With PBEsol, we obtain for an Ag dopant on a Nb site (Ag_Nb) in NbIr (P4/mmm) (sublattice concentration 1/16) a substitution energy of 1.8 eV. With GAM, we obtain for the (110) surface plane of Ba3Ag5 (Cmcm) (8.9 Å thick film) (remark: doubtful: it includes the strain energy of another functional's geometry) a surface energy γ of 0.5 J m-2. Calculations on a neutral vacancy on the Ir sublattice (V_Ir) (site 3 of 3) in Ir5Rh3 (Cmmm) (32 atoms per supercell) with optB88-vdW yield an electronic density of states near the Fermi level (within about 0.4 eV) of 1.103 states/eV per atom. Calculations on the (11-20) surface of SrIrNiZn (R3m) (4.2 Å film) with HSEsol yield a calculated band gap Eg of 0.0 eV. With WC, we obtain for the (100) surface of ScPtCu (I4mm) (5.0 Å film) a work function φ of 3.3 eV. Calculations on MgZr3N4 (I4/mmm) with r2SCAN yield a calculated band gap Eg of 0.0 eV. Calculations on an Ir dopant on a Sn site (Ir_Sn) in CdI2-type SnSe2 (sublattice concentration 1/9) with rev-vdW-DF2 (remark: doubtful: it includes the strain energy of another functional's geometry) yield a substitution energy of 0.0 eV. With N12, we obtain for Mg4CdHgZn2Se8 (Pm) a calculated band gap Eg of 0.9 eV. Calculations on a neutral vacancy on the Ir sublattice (V_Ir) (site 2 of 3) in Sc2Ir5B4 (Fmmm) (33 atoms per supercell) with r²SCAN+SOC yield an electronic density of states near the Fermi level (within about 0.4 eV) of 0.343 states/eV per atom. Calculations on a Pt dopant on a Zn site (Pt_Zn) in B1 ZnO (sublattice concentration 1/27) with HSE06 yield a substitution energy of 4.0 eV. With r2SCAN, we obtain for Li substituting for Si in Lu2SiO5 (P21/c) (1 in 4) a net spin magnetization integrated over the cell of 3 Bohr magnetons and a highest spin magnetic moment among all atomic sites of 0.716 Bohr magnetons. Calculations on a S dopant on a Se site (S_Se) (site 1 of 3) in Sc8As3Se4 (C2/m) (x_S = 25%) with LDA yield an electronic density of states near the Fermi level (within about 0.4 eV) of 0.491 states/eV per atom.